According to DFT-r2SCAN, Ba2 Bi1 Sn8 (P-1) has an orbital-resolved DOS at E_F for Ba 5d (eV⁻¹ per Ba atom) of 0.33, an orbital-resolved DOS at E_F for Sn 5s (eV⁻¹ per Sn atom) of 0.073, an orbital-resolved DOS at E_F for Sn 5p (eV⁻¹ per Sn atom) of 0.32, an orbital-resolved DOS at E_F for Bi 6s (eV⁻¹ per Bi atom) of 0.032 and an orbital-resolved DOS at E_F for Bi 6p (eV⁻¹ per Bi atom) of 0.47.
At the DFT-r2SCAN level, La2 Ni1 Sn6 (Amm2) shows an orbital-resolved DOS at E_F for La 5d (eV⁻¹ per La atom) of 0.41, an orbital-resolved DOS at E_F for La 4f (eV⁻¹ per La atom) of 0.059, an orbital-resolved DOS at E_F for Ni 3d (eV⁻¹ per Ni atom) of 0.30, an orbital-resolved DOS at E_F for Sn 5s (eV⁻¹ per Sn atom) of 0.026 and an orbital-resolved DOS at E_F for Sn 5p (eV⁻¹ per Sn atom) of 0.19.
At the DFT-r2SCAN level, ZrTiB4 (Immm) shows an orbital-resolved DOS at E_F for Zr 4d (eV⁻¹ per Zr atom) of 0.17, an orbital-resolved DOS at E_F for Ti 3d (eV⁻¹ per Ti atom) of 0.33 and an orbital-resolved DOS at E_F for B 2p (eV⁻¹ per B atom) of 0.030.
At the DFT-r2SCAN level, B6 Ru1 Sc2 (Pbam) shows an orbital-resolved DOS at E_F for Sc 3d (eV⁻¹ per Sc atom) of 0.23, an orbital-resolved DOS at E_F for Ru 4d (eV⁻¹ per Ru atom) of 0.18 and an orbital-resolved DOS at E_F for B 2p (eV⁻¹ per B atom) of 0.038.